H/Si(100)-(2×1) at one H per dimer atom, reaction Si-H* + SiH3Cl → Si-Cl* + SiH4, surface cell area 1.18 nm²; r2SCAN+rVV10; Si-Cl distance at the transition state (a bond that the reaction forms): 2.66 Å; Si-H distance at the transition state (a bond that the reaction forms): 1.62 Å; Si-H distance at the transition state (a bond that the reaction breaks): 1.66 Å; Si-Cl distance at the transition state (a bond that the reaction breaks): 2.48 Å; lower bound on the transition state's imaginary frequency: 253 cm-1; zero-point correction to the transition-state energy (relative to the separated reactants): -0.01 eV